DFT results

| crystal | symmetry | theory | worst-axis ρ_0λ [×10⁻¹⁶ Ω m²] |
|---|---|---|---|
| tetragonal BiMgRh2 | I4/mmm | r²SCAN | 39.3 |